First-principles data

MgMnTi2O6 [R3]
functional: r2SCAN+U shifted to the HSE06 gap
direct absorption onset at α = 1 μm⁻¹: 3.54 eV
theoretical absorption onset energy minus bandgap: 0.03 eV
direct absorption onset at α = 10 μm⁻¹: 3.69 eV
direct-transition absorption coefficient α(589 nm): 0.00 per μm
theoretical maximum power conversion efficiency of a 0.5 μm thick solar cell from direct absorption: 1.1 %

C$_{16}$H$_{14}$BrNO$_2$S$_2$ [P$\bar{1}$]
functional: r2SCAN+rVV10 shifted to the HSE06 gap
direct absorption onset at α = 1 μm⁻¹: 2.95 eV
theoretical absorption onset energy minus bandgap: 0.08 eV
direct absorption onset at α = 10 μm⁻¹: 3.07 eV
direct-transition absorption coefficient α(589 nm): 0.00 per μm
theoretical maximum power conversion efficiency of a 0.5 μm thick solar cell from direct absorption: 4.2 %

C10H16O5 [P-1]
functional: r2SCAN+rVV10 shifted to the HSE06 gap
direct absorption onset at α = 1 μm⁻¹: 6.00 eV
theoretical absorption onset energy minus bandgap: 0.18 eV
direct absorption onset at α = 10 μm⁻¹: 7.98 eV
direct-transition absorption coefficient α(589 nm): 0.00 per μm
theoretical maximum power conversion efficiency of a 0.5 μm thick solar cell from direct absorption: 0.0 %

BaZnTeO5 [C2/c]
functional: r2SCAN shifted to the HSE06 gap
direct absorption onset at α = 1 μm⁻¹: 3.78 eV
theoretical absorption onset energy minus bandgap: 0.46 eV
direct absorption onset at α = 10 μm⁻¹: 4.58 eV
direct-transition absorption coefficient α(589 nm): 0.00 per μm
theoretical maximum power conversion efficiency of a 0.5 μm thick solar cell from direct absorption: 0.4 %

Tl2HfBr2Cl4 [C2/m]
functional: r2SCAN+rVV10 shifted to the HSE06 gap
direct absorption onset at α = 1 μm⁻¹: 4.69 eV
theoretical absorption onset energy minus bandgap: 0.22 eV
direct absorption onset at α = 10 μm⁻¹: 4.91 eV
direct-transition absorption coefficient α(589 nm): 0.00 per μm
theoretical maximum power conversion efficiency of a 0.5 μm thick solar cell from direct absorption: 0.0 %

MnLuLiO$_3$ [Cmcm]
functional: r2SCAN+U shifted to the HSE06 gap
direct absorption onset at α = 1 μm⁻¹: 3.04 eV
theoretical absorption onset energy minus bandgap: 0.15 eV
direct absorption onset at α = 10 μm⁻¹: 4.43 eV
direct-transition absorption coefficient α(589 nm): 0.00 per μm
theoretical maximum power conversion efficiency of a 0.5 μm thick solar cell from direct absorption: 3.7 %

MoKSbO$_6$ [Ima2]
functional: r2SCAN shifted to the HSE06 gap
direct absorption onset at α = 1 μm⁻¹: 3.98 eV
theoretical absorption onset energy minus bandgap: 0.06 eV
direct absorption onset at α = 10 μm⁻¹: 4.16 eV
direct-transition absorption coefficient α(589 nm): 0.00 per μm
theoretical maximum power conversion efficiency of a 0.5 μm thick solar cell from direct absorption: 0.0 %

K2AuInCl6 [P1]
functional: r2SCAN+rVV10 shifted to the HSE06 gap
direct absorption onset at α = 1 μm⁻¹: 4.25 eV
theoretical absorption onset energy minus bandgap: 0.24 eV
direct absorption onset at α = 10 μm⁻¹: 4.88 eV
direct-transition absorption coefficient α(589 nm): 0.00 per μm
theoretical maximum power conversion efficiency of a 0.5 μm thick solar cell from direct absorption: 0.0 %